Simulation summary

Q: What does PBEsol give for Li₂TaNbO₆ (C2/m) (remark: doubtful: it includes the strain energy of another functional's geometry)?
A: The energy relative to the C2 order is -0.677 meV/atom.

Q: What does r2SCAN give for ordered Ta₀.₅Nb₀.₅P (Imm2) (remark: doubtful: it includes the strain energy of another functional's geometry)?
A: The energy relative to the C2 order is -0.458 meV/atom.

Task: estimate the LDA result for ordered Sc₀.₅Ga₀.₅N (R3̄m) (remark: doubtful: it includes the strain energy of another functional's geometry).
Answer: energy relative to the C2 order -22.04 meV/atom

Q: What does PBE+D3(BJ) give for Ag₂In₂SeTe₃ (Pm) (Pm configuration, 50% heteroatomic pairs) (remark: doubtful: it includes the strain energy of another functional's geometry)?
A: The energy relative to the C2 order is 55.24 meV/atom.

Task: estimate the LDA result for Nb4AsP3 (Cc) (Cc order with 50% unlike pairs).
Answer: energy relative to the C2 order -1.416 meV/atom

Task: estimate the LDA result for ScInSi₂O₇ (C2/c) (remark: doubtful: it includes the strain energy of another functional's geometry).
Answer: energy relative to the C2 order 0.096 meV/atom

Q: What does LDA give for SnGeTe2 (C2/m) (R-3m order) (remark: doubtful: it includes the strain energy of another functional's geometry)?
A: The energy relative to the C2 order is -6.341 meV/atom.

Q: What does HSE06 give for Sc₃InGa₂N₆ (C2/m) (C2/m configuration, 53% heteroatomic pairs) (remark: doubtful: it includes the strain energy of another functional's geometry)?
A: The energy relative to the C2 order is 0.513 meV/atom.

Q: What does r2SCAN give for Hf₂ZrCN₂ (C2/m) (ordered, space group C2/m) (remark: doubtful: it includes the strain energy of another functional's geometry)?
A: The energy relative to the C2 order is -1.140 meV/atom.

Q: What does LAK give for ordered In₀.₅Ga₀.₅As (P1) (remark: doubtful: it includes the strain energy of another functional's geometry)?
A: The energy relative to the C2 order is 0.241 meV/atom.

Task: estimate the LAK result for Ag2Ga2SeS3 (P1) (P1 order with 50% unlike pairs) (remark: doubtful: it includes the strain energy of another functional's geometry).
Answer: energy relative to the C2 order 179.1 meV/atom